DFT (LDA) predicts that Sn₂Ga₂Ni₃(001) (C2/m, monoclinic) (14.7 Å film) (remark: doubtful: it includes the strain energy of another functional's geometry) has a surface energy per unit area of 1.1 J m-2. DFT-PBE predicts that AlInO₃(001) (C2/m, monoclinic) (5.9 Å film) has a surface energy per unit area of 1.2 J m-2. DFT (LDA) predicts that the (110) surface of rock-salt CsCl (Fm-3m) (9.8 Å film) (remark: doubtful: it includes the strain energy of another functional's geometry) has a surface energy per unit area of 0.3 J m-2. SevenNet-l3i5 (machine-learned potential) gives the (010) surface of HfZrO4 (Pmmn) (5.4 Å film) a surface energy per unit area of 1.6 J m-2.